First-principles data

Formula & Space group & Case & Functional & Remark & Result \\
\hline
hexagonal WC & - & +3.6% [1-100]/[11-20] shear strain & WC & - & density of states within about 0.2 eV of the Fermi energy 0.144 states/eV per atom; energy difference ΔE with respect to the unstrained lattice 9.798 meV/atom; shear stress τ 8.703 GPa \\
Ni3CuAl4 & P4/mmm & uniaxial strain ε = +3% along [001] & DFT-PBEsol & - & density of states within about 0.2 eV of the Fermi energy 0.316 states/eV per atom; energy difference ΔE with respect to the unstrained lattice 4.416 meV/atom; axial stress under uniaxial loading (tensile positive) 3.365 GPa \\
CoNiGeSi & Pmm2 & -1% biaxial strain in the (100) plane & optB86b-vdW & doubtful: it relaxed to a cell whose proportions differ from the given one's by over 8% & density of states within about 0.2 eV of the Fermi energy 0.568 states/eV per atom; Fermi-surface average of vF 3.071 10⁵ m/s; energy difference ΔE with respect to the unstrained lattice 1.235 meV/atom; ⟨σ∥⟩ (tension positive) -1.585 GPa \\
Li2HfCoP2 & P-4m2 & - & AM05 & - & density of states within about 0.2 eV of the Fermi energy 0.393 states/eV per atom; spin polarisation of the electronic states near the Fermi level -21.18 %; largest single-site spin moment (m_max) 0.557 Bohr magnetons \\
Co3Fe & Pm-3m & - & DFT-PBEsol & - & density of states within about 0.2 eV of the Fermi energy 1.011 states/eV per atom; Fermi-surface average of vF 3.204 10⁵ m/s; spin polarisation of the electronic states near the Fermi level -66.20 %; largest single-site spin moment (m_max) 2.571 Bohr magnetons \\
TiBi2AlO6 & R-3 & +1.2% biaxial strain parallel to (0001) & DFT-PBEsol & - & density of states within about 0.2 eV of the Fermi energy 0.289 states/eV per atom; energy difference ΔE with respect to the unstrained lattice 3.439 meV/atom; ⟨σ∥⟩ (tension positive) 4.029 GPa \\
AuZn2Sn2 & Ccc2 & +0.75% uniaxial strain along [010] & DFT-PBE & - & density of states within about 0.2 eV of the Fermi energy 0.393 states/eV per atom; axial stress under uniaxial loading (tensile positive) 0.350 GPa \\
SnCSi6 & R3m & +0.5% biaxial strain parallel to (0001) & DFT-PBE & - & density of states within about 0.2 eV of the Fermi energy 0.086 states/eV per atom; energy difference ΔE with respect to the unstrained lattice 0.590 meV/atom; ⟨σ∥⟩ (tension positive) 1.030 GPa \\